| Crystal | Space group | System | Functional | Remark | Surface energy σ [J/m2] |
|---|---|---|---|---|---|
| Sr3Al2Si2 | Immm | (010) surface, 9.5 Å film | PET-OMat-S (machine-learned potential) | - | 0.64 |
| Ta2SnO6 (110) surface | C2/m | 10.6 Å film | HSE06 hybrid DFT | - | 0.51 |
| Hf2V3Fe | P63/mmc | (10-10) surface, 8.9 Å film | HSEsol | doubtful: it includes the strain energy of another functional's geometry | 2.65 |
| HfVO4 | P21/c | (001) surface, 4.9 Å film | SevenNet-0 (machine-learned potential) | - | 0.95 |
| CeOs2Si2 (100) surface | I4/mmm | 6.2 Å film | r2SCAN meta-GGA | - | 2.48 |
| HgZnTe2 (100) surface | Pmn21 | 6.6 Å film | PET-OMat-S (machine-learned potential) | - | 0.17 |
| GaAlAsSb (010) surface | Cm | 13.3 Å film | MS1 | doubtful: it includes the strain energy of another functional's geometry | 0.48 |
| Fe4Co3Pd (110) surface | I41/amd | 6.1 Å film | DFT (PBEsol) | - | 2.29 |
| WPt8 (001) surface | I4/mmm | 7.8 Å film | optPBE-vdW | doubtful: it includes the strain energy of another functional's geometry | 2.18 |
| GaAl4P4As (010) surface | Cm | 7.8 Å film | PET-OMat-S (machine-learned potential) | - | 0.81 |
| BaIr2B2 (101) surface | I4/mmm | 11.1 Å film | PET-MAD-S 1.6 (machine-learned potential) | - | 1.43 |
| Ir2Cu3Al3 | P3m1 | (11-20) surface, 8.3 Å film | r2SCAN meta-GGA | - | 1.69 |